{"compound": "arsenic selenide", "space_group": "P3̄m1, no. 164", "method": "r2SCAN0", "theoretical direct band gap [eV]": 1.634, "lab value": "As2Se3 (phase not stated): smallest direct gap = 2.2 eV (single crystal, optical absorption and photoconduction)"}
{"compound": "VOBr3", "space_group": "Aem2", "method": "vdW-DF3-opt1", "mean atomic volume [Å³/atom]": 29.4}
{"compound": "SrMnGe", "space_group": "P4/nmm, no. 129", "method": "DFT (PBEsol)", "heat of formation [eV/atom]": -0.30}
{"compound": "Cr₄ZrSe₈", "space_group": "P3̄m1, no. 164", "system": "+0.75% isotropic strain within the (0001) plane", "method": "DFT (PBEsol)", "mean atomic volume [Å³/atom]": 19.6}
{"compound": "NaHgN₃O₆", "space_group": "R3, no. 146", "method": "MACE-MPA-0 (machine-learned potential)", "mean atomic volume [Å³/atom]": 16.3}
{"compound": "NbWZr₂S₈", "space_group": "P3m1, no. 156", "method": "r2SCAN+D3(BJ)-ATM", "mean atomic volume [Å³/atom]": 20.7}
{"compound": "Lu2NbVO8", "space_group": "C2", "method": "DFT (PBEsol)", "theoretical direct band gap [eV]": 2.606}
{"compound": "FeIr₃Ga₄", "space_group": "Im3̄m, no. 229", "method": "BEEF-vdW", "average DOS within approximately ±0.2 eV of the Fermi level [states/eV per atom]": 0.243}
{"compound": "W₃Co₂Al₃", "space_group": "P6̄2m, no. 189", "method": "DFT (PBEsol)", "mean atomic volume [Å³/atom]": 14.1}
{"compound": "Mn₂Co₂Al₇", "space_group": "C2/m, no. 12", "system": "+1% isotropic strain within the (001) plane", "method": "r2SCAN meta-GGA", "longest Al–neighbour distance in the first coordination sphere [Å]": 2.915, "perpendicular strain ε⊥ along the (001) normal [%]": -0.479}
{"compound": "Zr3TiC2Sn2", "space_group": "P3m1", "system": "+3.6% uniaxial strain along [11-20]", "method": "DFT (PBEsol)", "theoretical VBM–CBM gap [eV]": 0.00}
{"compound": "K₂SeF₂Cl₄", "space_group": "I4/mmm, no. 139", "method": "TPSS", "heat of formation [eV/atom]": -1.47}